DFT results

compound	symmetry	functional	result
monoclinic NaO6Sr2Tc	P2_1/c	r2SCAN	electronic part of the relative permittivity at the r²SCAN level 4.51
orthorhombic MnO5V4	Immm	r2SCAN+U	volume 10.3 A^3/atom
orthorhombic ordered Rb0.75Na0.25Sn	Cmcm	PBE	magnetic moment 0.00 μ_B/atom
tetragonal vanadyl arsenate	P4/n	r2SCAN+U	ΔH_f -1.82 eV/atom